Task: estimate the HISS result for near-interfacial V_O defect containing 2 added H atoms, a-HfO2 on a-InGaZnO4 (d_int = 2.4 Å (in a-InGaZnO4, from interface #1)) (remark: one site in one model; one charge is only metastable; the glass itself may hold the carrier; the passivant doesn't stay bonded at the defect; includes a wider rearrangement of the stack; the same calculation in HSE06 missed its lab check).
Answer: ε(+4/+2) − E_VBM, a-InGaZnO4 3.73 eV

Q: What does ωB97X-D3(BJ) give for gaseous Hf(OH)⁺ (singlet, cation of: hydroxohafnium)?
A: The Hirshfeld charge of the hafnium atom is 1.03 e and the hydroxo ligand Hirshfeld charge q(OH) is -0.03 e.

Q: What does r2SCAN give for hafnium-site silicon paired with hafnium-site tantalum in m-hafnium oxide (charge +1, C1 symmetry, local vibrational mode: the highest of 2, mainly a stretch of O-Si) (remark: its lab check passed, but had no case like this)?
A: The isotopic shift Δν in the harmonic approximation (³⁰Si relative to ²⁸Si at the Si atom of the defect) is -5.6 cm^-1 and the ¹⁶O → ¹⁸O isotope shift of the harmonic frequency for an O atom 1.64 Å from the defect Si atom is -38.5 cm^-1.

Task: estimate the r²SCAN with HSE06 band edges result for calcium-site gallium in fluorite calcium fluoride (remark: the host's gap may be too narrow; this method missed its lab check).
Answer: (1−/1+) transition level above the valence band 5.75 eV and (1−/1+) transition level below the conduction band 3.70 eV